1. [Ce(C6H6O7)(H2O)6]⁺ cation in water, capped square antiprismatic, doublet, ligand bound by 1 alcohol OH and 2 carboxyl O, protonated at carboxyl O and coordinated alcohol O; ligand, in any protonation state: citrate: B3LYP-D4/C-PCM with no outer waters shortest Ce–O bond distance to the ligand's carboxyl O 2.415 Å, maximum Ce–O(carboxyl) bond distance 2.438 Å, Ce–OH bond length to the ligand's alcohol group 2.617 Å, shortest Ce–O(aqua) bond length 2.609 Å, longest Ce–OH2 bond length 2.671 Å